Simulation summary

## Fe7Al (112) (I4/mmm)
r2SCAN results
surface energy: 2.4 J/m2

## Zn24Se6S17 (I-4m2), (105) surface
r2SCAN results
remark: may be polar
surface energy: 0.6 J/m2

## GdW3(N3)24 (P3), (0001) surface
r²SCAN+rVV10 results
remark: perhaps lowered by a distortion
surface energy: 0.1 J/m2

## Cu8OsSi3Se12 (-133) (P1)
r2SCAN results
remark: may be polar
surface energy: 0.4 J/m2